DFT results

rhombohedral Mg2TaVO6 (R3, rhombohedral) / r2SCAN+U / second-order elastic constant C15: 8.2 GPa
orthorhombic La2Zn5Al3 (Ibam, orthorhombic) / r²SCAN / second-order elastic constant C44: 60.3 GPa / second-order elastic constant C55: 60.6 GPa / second-order elastic constant C66: 60.1 GPa
orthorhombic SrIr2Al10 (Cmcm, orthorhombic) / r²SCAN / second-order elastic constant C44: 82.0 GPa / second-order elastic constant C55: 85.0 GPa / second-order elastic constant C66: 77.2 GPa
HfVTe4 (P2/m) / r2SCAN+rVV10 / second-order elastic constant C46: 5.5 GPa
triclinic NaPO3 (sodium metaphosphate) (P-1, triclinic) / r²SCAN / second-order elastic constant C24: 4.0 GPa / second-order elastic constant C25: -0.5 GPa / second-order elastic constant C26: 0.1 GPa / second-order elastic constant C34: 6.7 GPa / second-order elastic constant C35: 9.0 GPa / second-order elastic constant C36: 2.6 GPa
orthorhombic Sc2Nb3Si4 (Pnma, orthorhombic) / r²SCAN / second-order elastic constant C44: 117 GPa / second-order elastic constant C55: 97.8 GPa / second-order elastic constant C66: 89.3 GPa
KCaF3 (Pnma) / r²SCAN / second-order elastic constant C11: 87.1 GPa / second-order elastic constant C12: 29.6 GPa / second-order elastic constant C13: 46.0 GPa / second-order elastic constant C22: 93.4 GPa / second-order elastic constant C23: 33.3 GPa / second-order elastic constant C33: 77.5 GPa
triclinic C14H18N4O4S2 (P-1, triclinic) / r2SCAN+rVV10 / second-order elastic constant C44: 6.1 GPa / second-order elastic constant C55: 7.3 GPa / second-order elastic constant C66: 6.8 GPa / second-order elastic constant C14: 0.2 GPa / second-order elastic constant C15: -5.2 GPa / second-order elastic constant C16: 1.2 GPa
monoclinic Cu7Al3 (C2/m, monoclinic) / r²SCAN / second-order elastic constant C11: 261 GPa / second-order elastic constant C12: 114 GPa / second-order elastic constant C13: 70.8 GPa / second-order elastic constant C22: 197 GPa / second-order elastic constant C23: 134 GPa / second-order elastic constant C33: 240 GPa
Sc5RuAu4 (P4/mmm) / r²SCAN / second-order elastic constant C11: 178 GPa / second-order elastic constant C12: 90.7 GPa / second-order elastic constant C13: 102 GPa / second-order elastic constant C33: 159 GPa / second-order elastic constant C44: 49.6 GPa / second-order elastic constant C66: 47.3 GPa
orthorhombic MnRhSe2 (Pmm2, orthorhombic) / r2SCAN+rVV10 / second-order elastic constant C11: 57.7 GPa / second-order elastic constant C12: 33.0 GPa / second-order elastic constant C13: 25.0 GPa / second-order elastic constant C22: 52.6 GPa / second-order elastic constant C23: 28.3 GPa / second-order elastic constant C33: 37.4 GPa
Sr3Ti2VO9 (C2/m) / r2SCAN+U / second-order elastic constant C46: -0.8 GPa
monoclinic LaMg3Ir2 (C2/m, monoclinic) / r²SCAN / second-order elastic constant C44: 40.3 GPa / second-order elastic constant C55: 21.3 GPa / second-order elastic constant C66: 21.1 GPa / second-order elastic constant C15: 9.5 GPa / second-order elastic constant C25: -0.1 GPa / second-order elastic constant C35: 3.2 GPa
Sr5Ge2 (C2/c) / r²SCAN / second-order elastic constant C11: 40.3 GPa / second-order elastic constant C12: 16.7 GPa / second-order elastic constant C13: 13.7 GPa / second-order elastic constant C22: 36.1 GPa / second-order elastic constant C23: 17.2 GPa / second-order elastic constant C33: 37.5 GPa
RbNa2Fe3(P2O7)2Cl (C2/c) / r2SCAN+U / second-order elastic constant C46: -5.0 GPa
monoclinic Zr2Ti3Sn4 (P21/c, monoclinic) / r²SCAN / second-order elastic constant C46: -3.2 GPa
trigonal ordered Hg0.5Zn0.5S (P3m1, trigonal) / r²SCAN / second-order elastic constant C11: 89.8 GPa / second-order elastic constant C12: 49.3 GPa / second-order elastic constant C13: 46.8 GPa / second-order elastic constant C33: 130 GPa / second-order elastic constant C44: 19.3 GPa / second-order elastic constant C14: 0.2 GPa
orthorhombic Fe2Co (Cmmm, orthorhombic) / r²SCAN / second-order elastic constant C11: 371 GPa / second-order elastic constant C12: 78.2 GPa / second-order elastic constant C13: 146 GPa / second-order elastic constant C22: 365 GPa / second-order elastic constant C23: 146 GPa / second-order elastic constant C33: 311 GPa
tetragonal LaAuZnGa2 (I-4m2, tetragonal) / r²SCAN / second-order elastic constant C11: 154 GPa / second-order elastic constant C12: 40.6 GPa / second-order elastic constant C13: 72.2 GPa / second-order elastic constant C33: 140 GPa / second-order elastic constant C44: 46.1 GPa / second-order elastic constant C66: 36.9 GPa
triclinic LaO2 (P-1, triclinic) / r²SCAN / second-order elastic constant C45: 4.1 GPa / second-order elastic constant C46: -9.1 GPa / second-order elastic constant C56: -11.1 GPa
CaPb2O2Br2 (C2/m) / r2SCAN+rVV10 / second-order elastic constant C46: -2.0 GPa
monoclinic Nb2NiAs (P21/m, monoclinic) / r²SCAN / second-order elastic constant C44: 134 GPa / second-order elastic constant C55: 86.7 GPa / second-order elastic constant C66: 97.6 GPa / second-order elastic constant C15: -4.9 GPa / second-order elastic constant C25: -1.9 GPa / second-order elastic constant C35: 25.3 GPa
monoclinic Ta4Nb4Mo3 (C2/m, monoclinic) / r²SCAN / second-order elastic constant C44: 67.6 GPa / second-order elastic constant C55: 71.1 GPa / second-order elastic constant C66: 50.8 GPa / second-order elastic constant C15: 4.4 GPa / second-order elastic constant C25: -10.6 GPa / second-order elastic constant C35: 6.3 GPa
monoclinic BaP3 (C2/m, monoclinic) / r²SCAN / second-order elastic constant C11: 96.1 GPa / second-order elastic constant C12: 33.5 GPa / second-order elastic constant C13: 35.6 GPa / second-order elastic constant C22: 89.8 GPa / second-order elastic constant C23: 23.4 GPa / second-order elastic constant C33: 59.7 GPa